DFT results

At the DFT-r2SCAN level, the (113) surface plane of Fe3Ir8 [C2/m, monoclinic] shows a r2SCAN energy change on adsorption of H2O without dissociation of -0.55 eV.

According to DFT-r2SCAN, the (11-20) surface plane of Ti2TaMo2 [R-3m, rhombohedral] has a r2SCAN energy change on adsorption of H2O without dissociation of -0.81 eV.

According to DFT-r2SCAN, the (121) surface of vysotskite (PdS) [P42/m] has a r2SCAN energy change on adsorption of H2O without dissociation of -0.97 eV.

According to DFT-r2SCAN, the (010) surface of B33 TiNi [Cmcm] has a r2SCAN energy change on adsorption of H2O without dissociation of -0.99 eV.